Computed values

[r²SCAN] AlWCa₂ [Imma, orthorhombic] (remark: the magnetic order is undecided): site magnetic moment (max.) = 0.04 μB, magnetization = 0.02 T, modulus of the electron spin polarization P(E_F) = 1 %
[r²SCAN+rVV10] CoMnAsF [P2₁/c, monoclinic] (remark: the magnetic order is undecided): site magnetic moment (max.) = 4.22 μB, magnetization = 0.00 T, modulus of the electron spin polarization P(E_F) = 0.00 %, FM stabilisation energy against the most favourable competing order = -32 meV per magnetic atom
[r²SCAN] Ti₅NdSb [R3m, rhombohedral] (remark: 4f moments left out): site magnetic moment (max.) = 0.99 μB, magnetization = 0.02 T, modulus of the electron spin polarization P(E_F) = 4 %
[r²SCAN+rVV10] Sn₂MnZnN₄ [I4̄, tetragonal]: site magnetic moment (max.) = 3.88 μB, magnetization = 0.00 T, FM stabilisation energy against the most favourable competing order = -17 meV per magnetic atom
[r²SCAN] SnV₃C [Pm3̄m, cubic]: site magnetic moment (max.) = 1.24 μB, magnetization = 0.38 T, modulus of the electron spin polarization P(E_F) = 24 %, FM stabilisation energy against the most favourable competing order = -21 meV per magnetic atom
[r²SCAN] Ni₂MnY₂Si₅ [Ibam, orthorhombic]: site magnetic moment (max.) = 2.03 μB, magnetization = 0.00 T, modulus of the electron spin polarization P(E_F) = 0.00 %, FM stabilisation energy against the most favourable competing order = -15 meV per magnetic atom
[r²SCAN] MnBe3 [P4/mmm]: site magnetic moment (max.) = 1.70 μB, magnetization = 0.00 T, modulus of the electron spin polarization P(E_F) = 0.00 %, FM stabilisation energy against the most favourable competing order = -15 meV per magnetic atom
[r²SCAN+rVV10] SrFe₂O₃(OH)₂·9H₂O [P1̄, triclinic]: site magnetic moment (max.) = 3.52 μB, magnetization = 0.00 T, FM stabilisation energy against the most favourable competing order = -336 meV per magnetic atom